Calculated properties

Formula & Symmetry & System & Functional & Remark & Isotropic ⁷³Ge hyperfine constant [MHz] & Anisotropic ⁷³Ge hyperfine coupling constant b (A∥ = a + 2b) [MHz] \\
\hline
zinc-blende SiGe & F-43m & P on Ge's site next to a vacancy of Si, an ordered alloy, charge -1, spin 1, about C3v symmetry, nucleus: Ge with 4 Si at 2.40 to 2.41 Å, 4.09 Å from the atom with the most spin, mean of 3 alike & r2SCAN on HSE06 geometries & the ground state is unsure; the isotropic part lacks core polarization & -4.37 & -0.78 \\